DFT results

Compound & Space group & Functional & Result \\
\hline
NaSi(CN2)N & Pbca & r²SCAN & mean atomic volume 13 Å³ per atom \\
In$_2$Hg$_5$Te$_8$ (001) & I$\bar{4}$m2 & GGA-PBE & ionisation energy 5.1 eV \\
Hg$_4$Hf$_6$C$_5$ & P$\bar{3}$m1 & r²SCAN & mean atomic volume 16 Å³ per atom \\
Al$_3$LaGe (103) & I4mm & GGA-PBE & specific surface energy 0.7 J/m² \\